Calculations on RbKAuP (Ama2) with HSE yield a calculated widest band gap in the vicinity of the Fermi level of 1.549 eV and a calculated occupied-unoccupied gap of 1.549 eV. Calculations on a neutral native P interstitial in Ga4Al4P5As3 (Pmm2) (32-atom cell) with rSCAN yield a calculated widest band gap in the vicinity of the Fermi level of 0.292 eV and a calculated occupied-unoccupied gap of 0.000 eV.